ωB97X-D3(BJ) gives gaseous SbMe2(NHMe)⁻ (doublet, anion of: dimethyl(methylamido)antimony) (remark: the ion is at best metastable) a Hirshfeld atomic charge of Sb of -0.04 e, a least positive q_Hirshfeld on one Me ligand of -0.31 e, a highest Hirshfeld charge on any one methyl ligand of -0.22 e, a Hirshfeld charge on the methylamido ligand of -0.43 e, a Hirshfeld spin population ρ_spin(Sb) of 0.58 and a lowest integrated Hirshfeld spin density on a single CH3 ligand of 0.03. ωB97X-D3(BJ) gives gaseous Sb(OH)3⁺ (doublet, cation of: trihydroxoantimony) a Hirshfeld atomic charge of Sb of 0.99 e, a net Hirshfeld charge per coordinated OH group of 0.00 e, a Hirshfeld spin population ρ_spin(Sb) of 0.43 and a Hirshfeld spin population per hydroxo ligand of 0.19. ωB97X-D3(BJ) gives gaseous SbCl2(NCO) (name: dichloro(isocyanato)antimony) a Hirshfeld atomic charge of Sb of 0.58 e, a charge on each chlorine atom by Hirshfeld partitioning of -0.17 e and a Hirshfeld charge on the isocyanato ligand of -0.24 e. ωB97X-D3(BJ) predicts that gaseous SbH3⁻ (doublet, anion of: antimony trihydride) (remark: the ion is at best metastable) has a Hirshfeld atomic charge of Sb of -0.48 e, a lowest H Hirshfeld atomic charge of -0.20 e, a max. Hirshfeld charge on one H atom of -0.12 e, a Hirshfeld spin population ρ_spin(Sb) of 0.61, a minimum Hirshfeld spin population on any H atom of 0.02 and a highest Hirshfeld spin population among the hydrogen atoms of 0.19. ωB97X-D3(BJ) gives gaseous SbCl⁻ (doublet, anion of: antimony monochloride) a Hirshfeld atomic charge of Sb of -0.60 e, a Hirshfeld atomic charge of Cl of -0.40 e, a Hirshfeld spin population ρ_spin(Sb) of 0.94 and a Hirshfeld spin population ρ_spin(Cl) of 0.06. ωB97X-D3(BJ) predicts that gaseous SbH2(NMe2)⁻ (doublet, anion of: (dimethylamido)dihydridoantimony) (remark: the ion is at best metastable) has a Hirshfeld atomic charge of Sb of -0.21 e, a lowest Hirshfeld charge on a terminal H atom bonded to the central Sb of -0.18 e, a max q_Hirshfeld(terminal H on central Sb) of -0.10 e, a Hirshfeld charge on the NMe2 ligand of -0.50 e, a Hirshfeld spin population ρ_spin(Sb) of 0.62 and a minimum Hirshfeld spin population ρs among H atoms bonded only to the central Sb of 0.01. ωB97X-D3(BJ) predicts that gaseous Sb(CF3)⁻ (doublet, anion of: (trifluoromethyl)antimony) has a Hirshfeld atomic charge of Sb of -0.58 e, a trifluoromethyl group charge (Hirshfeld) of -0.42 e, a Hirshfeld spin population ρ_spin(Sb) of 0.94 and a Hirshfeld α − β electron population of the CF₃ ligand of 0.06. ωB97X-D3(BJ) predicts that gaseous SbOF⁺ (doublet, cation of: fluorooxoantimony) has a Hirshfeld atomic charge of Sb of 1.19 e, a Hirshfeld atomic charge of O of -0.05 e, a Hirshfeld atomic charge of F of -0.14 e, a Hirshfeld spin population ρ_spin(Sb) of 0.01, a Hirshfeld spin population ρ_spin(O) of 0.96 and a Hirshfeld spin population ρ_spin(F) of 0.03. ωB97X-D3(BJ) gives gaseous SbHMe (name: hydrido(methyl)antimony) a Hirshfeld atomic charge of Sb of 0.16 e, a Hirshfeld charge of the lone H atom attached to the central Sb atom of -0.07 e, a Hirshfeld partial charge on the methyl (Me) ligand of -0.09 e, a Hirshfeld spin population ρ_spin(Sb) of 0.92, a net Hirshfeld spin population at the lone H ligand of the central Sb of 0.02 and a Hirshfeld-partitioned spin population of the methyl fragment of 0.06. ωB97X-D3(BJ) predicts that gaseous SbCl3(NH3) (name: amminetrichloroantimony) has a Hirshfeld atomic charge of Sb of 0.46 e, a lowest Cl Hirshfeld atomic charge of -0.24 e, a max. Hirshfeld charge on one Cl atom of -0.19 e and a q_Hirshfeld(NH3) of 0.16 e. ωB97X-D3(BJ) gives gaseous Sb(SiMe3)⁻ (doublet, anion of: (trimethylsilyl)antimony) a Hirshfeld atomic charge of Sb of -0.64 e, a Hirshfeld charge on the trimethylsilyl ligand of -0.37 e, a Hirshfeld spin population ρ_spin(Sb) of 0.88 and a Hirshfeld spin population on the trimethylsilyl ligand of 0.12. ωB97X-D3(BJ) gives gaseous SbF2⁻ (singlet, anion of: antimony difluoride) a Hirshfeld atomic charge of Sb of -0.28 e and a charge on each fluorine atom by Hirshfeld partitioning of -0.36 e. ωB97X-D3(BJ) gives gaseous SbI2⁺ (singlet, cation of: antimony diiodide) a Hirshfeld atomic charge of Sb of 0.63 e and a charge on each iodine atom by Hirshfeld partitioning of 0.18 e. ωB97X-D3(BJ) predicts that gaseous SbH2Et⁺ (doublet, cation of: ethyldihydridoantimony) has a Hirshfeld atomic charge of Sb of 0.69 e, a Hirshfeld net atomic charge of each hydrogen atom bonded only to the central antimony atom of 0.04 e, an ethyl ligand charge (Hirshfeld) of 0.23 e, a Hirshfeld spin population ρ_spin(Sb) of 0.74, a Hirshfeld ρs per terminal H at the central Sb of 0.04 and a Hirshfeld spin on the Et ligand of 0.17. ωB97X-D3(BJ) gives gaseous SbH2(SMe) (name: dihydrido(methanethiolato)antimony) a Hirshfeld atomic charge of Sb of 0.22 e, a Hirshfeld net atomic charge of each hydrogen atom bonded only to the central antimony atom of -0.06 e and a Hirshfeld charge on the methanethiolato ligand of -0.11 e. ωB97X-D3(BJ) predicts that gaseous SbS2⁺ (singlet, rearranged, cation of: antimony disulfide) has a Hirshfeld atomic charge of Sb of 0.83 e and a charge on each sulfur atom by Hirshfeld partitioning of 0.09 e.